r2SCAN+U+rVV10 gives Fr2MnI4 (P21/m) a magnetic moment of 0.00 μB per atom.